{"formula": "I-42d AgAlSe2(110) deposited on R-3m RbTbSe2(10-11)", "xc": "r2SCAN+rVV10", "work of interfacial separation [J/m2]": 0.502, "shortest nearest-neighbour distance across the interface [Å]": 2.38, "interface dipole [eV]": 1.97}
{"formula": "I4/mcm Nb5Si3(110)/P3_121 AlAsO4(01-12) Schottky contact", "xc": "r2SCAN+rVV10 with HSE06 band edges", "remark": "this method failed a lab check: a barrier's change between two metals on one substrate", "electron Schottky barrier [eV]": 0.556, "hole Schottky barrier [eV]": 5.68}
{"formula": "HfN on GaSb(110)", "xc": "r2SCAN with HSE06 band edges", "remark": "this method failed a lab check: a barrier's change between two contacts on one III–V crystal; this method failed a lab check: a barrier's change between two nitrides or other such compounds on Si or Ge", "electron Schottky barrier [eV]": 0.623, "hole Schottky barrier [eV]": -0.0858}
{"formula": "P-6m2 WC(11-20) deposited on Pmc2_1 ScAlN2(100) [wurtzite (11-20)]", "xc": "r2SCAN+rVV10", "remark": "this method failed a lab check: work of separation", "work of interfacial separation [J/m2]": 2.58}
{"formula": "1L WSe2 in contact with TiS2", "xc": "r2SCAN+rVV10 with HSE06 band edges", "remark": "this method failed a lab check: a barrier's change between two contacts, against spectra", "electron Schottky barrier [eV]": 1.87, "hole Schottky barrier [eV]": -0.123}
{"formula": "P4_2/mnm TiO2(100) on top of Pnma Sr2Sn(001)", "xc": "r2SCAN+rVV10 with HSE06 band edges", "E_v(film) - E_v(substrate) [eV]": -2.99, "E_c(film) - E_c(substrate) [eV]": -0.143}
{"formula": "F-43m ZnSe(100) on top of I4_1/amd BaCu2O2(001)", "xc": "r2SCAN+rVV10 with HSE06 band edges", "E_v(film) - E_v(substrate) [eV]": 0.0612, "E_c(film) - E_c(substrate) [eV]": -0.181}
{"formula": "P2_1/c Pt5Se4(001) deposited on Fm-3m Au(110)", "xc": "r2SCAN+rVV10", "work of interfacial separation [J/m2]": 1.49, "shortest nearest-neighbour distance across the interface [Å]": 2.52, "contact potential across the interface [eV]": 0.386}